Task: estimate the rev-vdW-DF2 result for the (11-20) surface of Pb3S2Se (space group P-3m1) (6.3 Å film).
Answer: E_vac − EF 4.17 eV